Compound & Space group & Case & Theory & Vacuum work function [eV] \\
\hline
Nb1 Ru2 Sc1 (211) surface & No. 225 & - & DFT-r2SCAN & 3.52 \\
Ba2 N3 Re1 (010) surface & No. 64 & - & DFT-r2SCAN & 2.32 \\
Si1 Te1 Y2 (100) surface & No. 141 & - & DFT-r2SCAN & 3.89 \\
Ni1 Si1 V1 (210) surface & No. 62 & - & DFT-r2SCAN & 4.82 \\
Re1 W3 (331) surface & No. 225 & - & DFT-PBEsol & 4.61 \\
C1 Fe2 Si1 Th1 (131) surface & No. 63 & - & DFT-r2SCAN & 3.54 \\
Ba1 Cu2 Pt3 (30-31) surface & No. 191 & - & DFT-r2SCAN & 3.90 \\
Ga1 Pd3 Sc2 (10-14) surface & No. 164 & - & DFT-r2SCAN & 3.83 \\
Sc2SiS & I41/amd & (100) surface & DFT-r2SCAN & 4.08 \\
Ca1 Cu2 Mg2 (010) surface & No. 65 & - & DFT-r2SCAN & 2.80 \\
Al2 Si2 Y1 (0001) surface & No. 164 & - & DFT-r2SCAN & 4.20 \\
Ca4 N4 Ru1 (-112) surface & No. 2 & - & DFT-r2SCAN & 2.72 \\